Computed values

compound & system & functional & remark & result \\
\hline
(101) surface of α-cristobalite SiO$_{2}$ with 4.9 Q³ silanols/nm² & band of the O-H stretch of weakly hydrogen-bonded OH bonded to Si and Zr (one mode per cell) at the reacting site after the step Zr-O-H* + HfCl4 → Zr-O-HfCl3* + HCl (earlier: ZrCl4 binds at O-H and loses Cl as HCl, then H2O replaces the grafted group's Cl with OH, releasing HCl (three times)), slab model with a cell area of 1.6 nm² & r²SCAN+rVV10 & such values missed their lab check in r2SCAN+rVV10; the product may have lower forms; rough for a hydrogen-bonded group & ν$_{anh}$ (Morse estimate) 3361 cm⁻¹ \\
(Be, Ti) co-doped layered hexagonal GaN with 12.5% Be and 12.5% Ti on the cation sites, layers held flat & unstressed, disorder represented by a single Ga$_{36}$Be$_{6}$Ti$_{6}$N$_{48}$ quasirandom cell & r²SCAN+rVV10 & - & effective coordination number around N 3.5; average length of bonds to N 1.909 angstrom \\
corundum (alumina) & carbon–zirconium defect pair ($\mathrm{C_{O}}$–$\mathrm{Zr_{Al}}$), charge 0, spin 1/2, about C1 symmetry, nucleus: Al with 6 O at 1.85 to 1.98 Å, 4.56 Å from the atom with the most spin & PBEsol on HSE06 geometries & - & ²⁷Al C$_{Q}$ 2.05 MHz; local spin population from Voronoi analysis 0.003 electrons \\
Ru(C6H6)(chd) adsorbed on Al/Ru-terminated RuAl(110) & chd: 1,3-cyclohexadiene & optB88-vdW//rev-vdW-DF2 & the same calculation in rev-vdW-DF2 missed its lab check & adsorption energy E$_{ads}$ (negative = bound) -1.08 eV; formation energy E$_{f}$ with respect to solid ruthenium and gaseous CH$_{4}$ and H$_{2}$ 12.65 eV \\